Calculated properties

Formula, System, Functional, Remark, Final-state (screening) part of the Zn 2p3/2 shift (relative to the substrate's own line) [eV]
hydroxylated (0001) slab of wurtzite ZnO (bridging OH: 5.6 nm⁻²), "surface Zn atom (bonded to 4 O; 1.2 Å below the adsorbate-free surface's top heavy atom; one of 3 alike) beside the adsorbed product of the step O-H* + InMe2(dmp) → O-InMe(dmp)* + CH4 (dmp = 3-dimethylaminopropyl), surface coverage 0.92 nm⁻²", r2SCAN ΔSCF on r2SCAN+rVV10 geometries, "its lab check passed, but had no case like this; the slab has an unscreened polarization field; the product may have lower forms", 0.18